DFT results

- baddeleyite (zirconium oxide), As incorporated on the O sublattice, oxygen site having 3 zirconium neighbours, mean distance 2.09 Å, excess of spin-up over spin-down worth 0 μB at charge +1 and 1 μB at charge 0, charge +1 relaxed to a metastable form: DD-r2SCAN + one-dimensional multiphonon theory with HSE06 coupling (remark: it has rearranged away from the named sites; a lower electronic state was found; one charge is never the lowest (negative U); the carrier changes its orbital on the way; from an extrapolated curve; near or past the s-wave limit, so it only shows fast capture; such values missed their lab check badly, and real capture can be far faster) electron capture cross section by direct multiphonon emission at 300 K for the defect in charge state +1 7.5e-14 cm²
- wurtzite aluminium nitride (space group P63mc, #186), pair made of Ti incorporated on the Al sublattice and the H interstitial, net spin moment: 0 μB for charge +2, 1 μB for charge +1, metastable defect configuration for charge +2: r2SCAN + one-dimensional multiphonon theory with HSE06 coupling (remark: one charge is never the lowest (negative U); the pair isn't bound at some charges; such values missed their lab check badly, and real capture can be far faster) hole capture cross section by direct multiphonon emission at 300 K for the defect in charge state +1 4.5e-23 cm²
- zircon-type hafnium orthosilicate, Zn incorporated on the Hf sublattice, spin state with total moment 2 μB for defect charge +2 and 1 μB for defect charge +1: HSE06 + one-dimensional multiphonon theory (remark: the same atoms are lower as another defect; such values missed their lab check badly, and real capture can be far faster) hole capture cross section by direct multiphonon emission at 300 K for the defect in charge state +1 2.9e-22 cm², hole capture cross section by direct multiphonon emission at 450 K for the defect in charge state +1 1e-20 cm², C_p (300 K, direct multiphonon capture, defect charge q = +1 before capture) 1.8e-15 cm³/s, thermal activation energy of σ_p near 300 K, hole capture by the defect in charge state +1 0.26 eV
- β-Ga2O3 (space group C2/m), Pb on Ga's site, on the Ga site with 6 O neighbours at a mean 2.00 Å, net spin 1 μB at charge 0 and 0 μB at charge -1: HISS + one-dimensional multiphonon theory with HSE06 coupling (remark: one charge is never the lowest (negative U); such values missed their lab check badly, and real capture can be far faster) electron capture cross section by direct multiphonon emission at 300 K for the defect in charge state 0 1.5e-13 cm²
- carbon (space group Fd-3m, #227), B interstitial, net spin moment: 0 μB for charge -1, 1 μB for charge -2, metastable defect configuration for charge -1: DD-r2SCAN + one-dimensional multiphonon theory with HSE06 coupling (remark: the same atoms are lower as another defect; such values missed their lab check badly, and real capture can be far faster) electron capture cross section by direct multiphonon emission at 300 K for the defect in charge state -1 8.3e-19 cm²
- rutile TiO2 (space group P42/mnm), vacancy of Ti, net spin 0 μB at charge -2 and 1 μB at charge -3, in a metastable form at charge -3: DD-r2SCAN + one-dimensional multiphonon theory with HSE06 coupling (remark: one charge is never the lowest (negative U); the carrier moves to other atoms on the way, and a lower barrier may exist; depends on the cell's size; such values missed their lab check badly, and real capture can be far faster) electron capture cross section by direct multiphonon emission at 300 K for the defect in charge state -2 4.2e-14 cm²
- zinc-blende GaAs (space group F-43m), O on As's site next to interstitial H, net spin 1 μB at charge +1 and 0 μB at charge 0, in a metastable form at charge 0: HSE06 + one-dimensional multiphonon theory (remark: one charge is never the lowest (negative U); it has rearranged away from the named sites; one vibration describes it poorly; from an extrapolated curve; such values missed their lab check badly, and real capture can be far faster) hole capture cross section by direct multiphonon emission at 300 K for the defect in charge state 0 3.7e-16 cm², hole capture cross section by direct multiphonon emission at 150 K for the defect in charge state 0 2e-17 cm², hole capture cross section by direct multiphonon emission at 450 K for the defect in charge state 0 8.4e-16 cm², C_p (300 K, direct multiphonon capture, defect charge q = 0 before capture) 5.6e-09 cm³/s, thermal activation energy of σ_p near 300 K, hole capture by the defect in charge state 0 0.07 eV
- cassiterite (stannic oxide), Co incorporated on the Sn sublattice, net spin moment: 1 μB for charge 0, 2 μB for charge -1, metastable defect configuration for charge -1: DD-r2SCAN + one-dimensional multiphonon theory with HSE06 coupling (remark: a lower electronic state was found; other routes probably dominate; such values missed their lab check badly, and real capture can be far faster) hole capture cross section by direct multiphonon emission at 300 K for the defect in charge state -1 2.8e-20 cm²
- monoclinic hafnium dioxide (space group P21/c, #14), pair made of Sc incorporated on the Hf sublattice and a missing O atom, O site type: 3 × Hf at mean 2.08 Å, spin polarization 1 μB at q = +2 and 0 μB at q = +1: DD-r2SCAN + one-dimensional multiphonon theory with HSE06 coupling (remark: the host also self-traps holes; from an extrapolated curve; such values missed their lab check badly, and real capture can be far faster) hole capture cross section by direct multiphonon emission at 300 K for the defect in charge state +1 1.8e-17 cm²
- zinc-blende ZnS (space group F-43m), Cr on Zn's site, net spin 4 μB at charge 0 and 5 μB at charge -1: DD-r2SCAN + one-dimensional multiphonon theory with HSE06 coupling (remark: the carrier changes its orbital on the way; other routes probably dominate; such values missed their lab check badly, and real capture can be far faster) electron capture cross section by direct multiphonon emission at 300 K for the defect in charge state 0 2.7e-23 cm²
- alpha-aluminium oxide, C incorporated on the Al sublattice, spin state with total moment 1 μB for defect charge -2 and 2 μB for defect charge -3: HISS + one-dimensional multiphonon theory with HSE06 coupling (remark: one charge is never the lowest (negative U); the spin is unsure; such values missed their lab check badly, and real capture can be far faster) electron capture cross section by direct multiphonon emission at 300 K for the defect in charge state -2 5.4e-20 cm²
- beta-trisilicon tetranitride, pair made of Hf incorporated on the Si sublattice and the O interstitial, spin state with total moment 0 μB for defect charge 0 and 1 μB for defect charge -1: HISS + one-dimensional multiphonon theory with HSE06 coupling (remark: a lower electronic state was found; one charge is never the lowest (negative U); the carrier changes its orbital on the way; one vibration describes it poorly; from an extrapolated curve; other routes probably dominate; such values missed their lab check badly, and real capture can be far faster) electron capture cross section by direct multiphonon emission at 300 K for the defect in charge state 0 3.5e-18 cm²
- hafnium zirconate (space group Pc, #7), O self-interstitial, spin state with total moment 1 μB for defect charge +1 and 0 μB for defect charge 0: HISS + one-dimensional multiphonon theory with HSE06 coupling (remark: one charge is never the lowest (negative U); the host also self-traps holes; depends on where the coupling is taken; such values missed their lab check badly, and real capture can be far faster) hole capture cross section by direct multiphonon emission at 300 K for the defect in charge state 0 5.5e-16 cm²
- alpha-quartz SiO2 (space group P3221), C on O's site next to F on O's site, net spin 0 μB at charge +1 and 1 μB at charge 0: HSE06 + one-dimensional multiphonon theory (remark: depends on where the coupling is taken; such values missed their lab check badly, and real capture can be far faster) hole capture cross section by direct multiphonon emission at 300 K for the defect in charge state 0 1.5e-15 cm², hole capture cross section by direct multiphonon emission at 150 K for the defect in charge state 0 1.9e-15 cm², hole capture cross section by direct multiphonon emission at 450 K for the defect in charge state 0 1.4e-15 cm², C_p (300 K, direct multiphonon capture, defect charge q = 0 before capture) 8.7e-09 cm³/s, thermal activation energy of σ_p near 300 K, hole capture by the defect in charge state 0 -0.01 eV
- InGaZnO4 (space group P2/m), Sn on Ga's site next to a vacancy of In, with its cations ordered, on the In site with 6 O neighbours at a mean 2.19 Å, net spin 1 μB at charge -1 and 0 μB at charge -2: HISS + one-dimensional multiphonon theory with HSE06 coupling (remark: the same atoms are lower as another defect; such values missed their lab check badly, and real capture can be far faster) electron capture cross section by direct multiphonon emission at 300 K for the defect in charge state -1 5.5e-19 cm²
- zinc-blende SiGe (space group F-43m), Au on Si's site, an ordered alloy, net spin 0 μB at charge -1 and 1 μB at charge -2: HSE06 + one-dimensional multiphonon theory (remark: the spin is unsure; the same atoms are lower as another defect; such values missed their lab check badly, and real capture can be far faster) electron capture cross section by direct multiphonon emission at 300 K for the defect in charge state -1 3.4e-17 cm², electron capture cross section by direct multiphonon emission at 150 K for the defect in charge state -1 2e-17 cm², electron capture cross section by direct multiphonon emission at 450 K for the defect in charge state -1 4e-17 cm², direct multiphonon rate coefficient for electron capture at T = 300 K into the defect with initial charge q = -1 7e-10 cm³/s, E_a of the electron capture cross section around 300 K, defect initially in charge state -1 0.01 eV
- zircon-type ZrSiO4, P incorporated on the Si sublattice, net spin moment: 1 μB for charge 0, 0 μB for charge -1, metastable defect configuration for charge 0: HSE06 + one-dimensional multiphonon theory (remark: one charge is never the lowest (negative U); it has rearranged away from the named sites; one vibration describes it poorly; near or past the s-wave limit, so it only shows fast capture; such values missed their lab check badly, and real capture can be far faster) electron capture cross section by direct multiphonon emission at 300 K for the defect in charge state 0 1.5e-13 cm², electron capture cross section by direct multiphonon emission at 150 K for the defect in charge state 0 1.9e-13 cm², electron capture cross section by direct multiphonon emission at 450 K for the defect in charge state 0 1.5e-13 cm², direct multiphonon rate coefficient for electron capture at T = 300 K into the defect with initial charge q = 0 8.5e-07 cm³/s, E_a of the electron capture cross section around 300 K, defect initially in charge state 0 0.00 eV
- rock salt magnesia, Ge incorporated on the Mg sublattice, spin state with total moment 0 μB for defect charge +2 and 1 μB for defect charge +1: r2SCAN + one-dimensional multiphonon theory with HSE06 coupling (remark: one charge is never the lowest (negative U); from an extrapolated curve; near or past the s-wave limit, so it only shows fast capture; such values missed their lab check badly, and real capture can be far faster) electron capture cross section by direct multiphonon emission at 300 K for the defect in charge state +2 4.8e-12 cm²
- 4H-carborundum, pair made of Mg incorporated on the Si sublattice and the H interstitial, quasi-cubic (k) Si site, total magnetic moment 2 μB for q = +1 and 1 μB for q = 0, metastable configuration for q = +1: HISS + one-dimensional multiphonon theory with HSE06 coupling (remark: the carrier moves to other atoms on the way, and a lower barrier may exist; near or past the s-wave limit, so it only shows fast capture; such values missed their lab check badly, and real capture can be far faster) hole capture cross section by direct multiphonon emission at 300 K for the defect in charge state 0 4.2e-14 cm²
- wurtzite GaN (space group P63mc), Li on Ga's site next to interstitial F, net spin 1 μB at charge 0 and 0 μB at charge -1: r2SCAN + one-dimensional multiphonon theory with HSE06 coupling (remark: the same atoms are lower as another defect; from an extrapolated curve; near or past the s-wave limit, so it only shows fast capture; such values missed their lab check badly, and real capture can be far faster) hole capture cross section by direct multiphonon emission at 300 K for the defect in charge state -1 2.6e-13 cm²
- diamond cubic elemental silicon (space group Fd-3m, #227), pair made of substitutional Au and the vanadium interstitial, spin state with total moment 1 μB for defect charge +1 and 2 μB for defect charge 0: HISS + one-dimensional multiphonon theory with HSE06 coupling (remark: may be a broken-symmetry spin state; the carrier changes its orbital on the way; from an extrapolated curve; other routes probably dominate; such values missed their lab check badly, and real capture can be far faster) hole capture cross section by direct multiphonon emission at 300 K for the defect in charge state 0 9.4e-17 cm²
- tetragonal SrTiO3 (space group I4/mcm), Au on Ti's site, net spin 0 μB at charge +1 and 1 μB at charge 0: DD-r2SCAN + one-dimensional multiphonon theory with HSE06 coupling (remark: one charge is never the lowest (negative U); the carrier changes its orbital on the way; depends on the cell's size; may include a distortion of the host itself; such values missed their lab check badly, and real capture can be far faster) hole capture cross section by direct multiphonon emission at 300 K for the defect in charge state 0 1.6e-17 cm²
- rutile germanium oxide, missing O atom, spin state with total moment 0 μB for defect charge +2 and 1 μB for defect charge +1: HSE06 + one-dimensional multiphonon theory (remark: one charge is never the lowest (negative U); from an extrapolated curve; near or past the s-wave limit, so it only shows fast capture; such values missed their lab check badly, and real capture can be far faster) electron capture cross section by direct multiphonon emission at 300 K for the defect in charge state +2 6.4e-12 cm², electron capture cross section by direct multiphonon emission at 150 K for the defect in charge state +2 1.4e-11 cm², electron capture cross section by direct multiphonon emission at 450 K for the defect in charge state +2 3.8e-12 cm², direct multiphonon rate coefficient for electron capture at T = 300 K into the defect with initial charge q = +2 0.00014 cm³/s, E_a of the electron capture cross section around 300 K, defect initially in charge state +2 -0.03 eV
- hexagonal boron nitride, Mg incorporated on the B sublattice, spin state with total moment 1 μB for defect charge 0 and 0 μB for defect charge -1: r2SCAN + one-dimensional multiphonon theory with HSE06 coupling (remark: it has rearranged away from the named sites; from an extrapolated curve; other routes probably dominate; such values missed their lab check badly, and real capture can be far faster) hole capture cross section by direct multiphonon emission at 300 K for the defect in charge state -1 2.3e-16 cm²
- B4 zinc(II) oxide, Te incorporated on the O sublattice, spin state with total moment 0 μB for defect charge +6 and 1 μB for defect charge +5: r2SCAN + one-dimensional multiphonon theory with HSE06 coupling (remark: the same atoms are lower as another defect; it has rearranged away from the named sites; one charge is never the lowest (negative U); an unsure charge correction; one vibration describes it poorly; from an extrapolated curve; other routes probably dominate; such values missed their lab check badly, and real capture can be far faster) electron capture cross section by direct multiphonon emission at 300 K for the defect in charge state +6 8.6e-20 cm²
- zinc-blende InP (space group F-43m), P on In's site, net spin 1 μB at charge +1 and 0 μB at charge 0, in a metastable form at charge 0: r2SCAN + one-dimensional multiphonon theory with HSE06 coupling (remark: such values missed their lab check badly, and real capture can be far faster) electron capture cross section by direct multiphonon emission at 300 K for the defect in charge state +1 1.9e-13 cm²
- cubic zinc(II) selenide, Sn incorporated on the Zn sublattice, spin state with total moment 1 μB for defect charge +1 and 0 μB for defect charge 0: HISS + one-dimensional multiphonon theory with HSE06 coupling (remark: from an extrapolated curve; other routes probably dominate; such values missed their lab check badly, and real capture can be far faster) electron capture cross section by direct multiphonon emission at 300 K for the defect in charge state +1 5.9e-16 cm²
- cubic Y2O3 (space group Ia-3), Ni on Y's site, on the Y site with 6 O neighbours at a mean 2.28 Å, net spin 2 μB at charge -1 and 1 μB at charge -2, in a metastable form at charge -2: r2SCAN + one-dimensional multiphonon theory with HSE06 coupling (remark: a real capture probably passes through an excited state; one vibration describes it poorly; from an extrapolated curve; other routes probably dominate; such values missed their lab check badly, and real capture can be far faster) electron capture cross section by direct multiphonon emission at 300 K for the defect in charge state -1 3.8e-24 cm²
- A-lanthanum(III) oxide, Cu incorporated on the La sublattice, spin state with total moment 1 μB for defect charge -1 and 0 μB for defect charge -2: DD-r2SCAN + one-dimensional multiphonon theory with HSE06 coupling (remark: it has rearranged away from the named sites; one vibration describes it poorly; the host also self-traps holes; other routes probably dominate; depends on where the coupling is taken; such values missed their lab check badly, and real capture can be far faster) hole capture cross section by direct multiphonon emission at 300 K for the defect in charge state -2 3e-20 cm²
- bixbyite In2O3 (space group Ia-3), N on O's site next to a vacancy of In, on the In site with 6 O neighbours at a mean 2.19 Å, net spin 1 μB at charge +1 and 2 μB at charge 0, in a metastable form at charge +1: DD-r2SCAN + one-dimensional multiphonon theory with HSE06 coupling (remark: one charge is never the lowest (negative U); from an extrapolated curve; other routes probably dominate; such values missed their lab check badly, and real capture can be far faster) electron capture cross section by direct multiphonon emission at 300 K for the defect in charge state +1 1.6e-15 cm²
- sphalerite zinc telluride, missing Te atom, spin state with total moment 0 μB for defect charge +2 and 1 μB for defect charge +1: HISS + one-dimensional multiphonon theory with HSE06 coupling (remark: one charge is never the lowest (negative U); one vibration describes it poorly; from an extrapolated curve; such values missed their lab check badly, and real capture can be far faster) hole capture cross section by direct multiphonon emission at 300 K for the defect in charge state +1 4.9e-19 cm²